FeCoPt (space group P3m1), using the FeCoNi cell parameters by r2SCAN -> electronic DOS in a window of about ±0.2 eV centered on the Fermi energy 0.863 states/eV per atom, Fermi-surface average of vF 3.521 10⁵ m/s, spin polarization near the Fermi level -69.56 %, maximum atom-resolved spin moment 2.710 μ_B
fcc Cu by PBE -> electronic DOS in a window of about ±0.2 eV centered on the Fermi energy 0.306 states/eV per atom, Fermi-surface average of vF 10.86 10⁵ m/s, modulus of rigidity (Hill average) 49.92 GPa, Hill-averaged Young's modulus 133.8 GPa, elastic stiffness coefficient c11 173.5 GPa, elastic stiffness coefficient c12 121.8 GPa [experiment: shear modulus = 45 GPa (approximate), Young's modulus = 117 GPa (bulk material), C11 = 168.4 GPa (fcc), C12 = 121.4 GPa (cubic, single crystal, 298 K)]
CoPtAl₂ (space group Pmc2₁), using the CoNiAl₂ cell parameters by PBE -> electronic DOS in a window of about ±0.2 eV centered on the Fermi energy 0.533 states/eV per atom
TaNbC₂ (space group R3̄m), uniaxial [0001] strain of +0.75% by PW91 -> electronic DOS in a window of about ±0.2 eV centered on the Fermi energy 0.338 states/eV per atom, Fermi-surface average of vF 7.463 10⁵ m/s